Calculated properties

LaRbSe4 (space group P4/nbm) | DD-RSH-CAM with spin-orbit coupling | computed minimum direct energy gap less the fundamental gap with the dielectric-dependent range-separated hybrid DD-RSH-CAM: 0.69 eV
S6ScY3 (space group Pnnm) | HSE06 | computed bandgap: 1.4 eV